Computed values

1. melt-quenched amorphous InGaZnO₄ (quench rate 270 K/ps), In atom (neighbours O at 2.16, 2.17, 2.19 and 2.28 Å; H at 1.76 Å; nearest metal Zn at 3.07 Å; 1.76 Å from the defect) at interstitial H (charge -1; as H on metal; nearest metals In at 1.8 Å, Zn at 2.1 Å, In at 2.8 Å, Ga at 3.1 Å and Zn at 3.3 Å): r²SCAN ΔSCF (remark: not checked against measurements; a learned potential made the glass; usually not the lowest form at this charge; includes a lasting rearrangement of the glass; without the cell's charged background, about 0.2 eV higher per unit of positive charge) ΔEB(In 3d) with respect to the pristine-film In average 0.03 eV